formula  case  method  remark  net Bader charge of the adsorbate [e]  ΔWF on adsorption [eV]
HCOOH/Ru(0001), clean surface  coverage 0.99 per nm², intact  r²SCAN+rVV10  at best metastable, as a reacted form is lower in r2SCAN+rVV10  -0.06  -0.68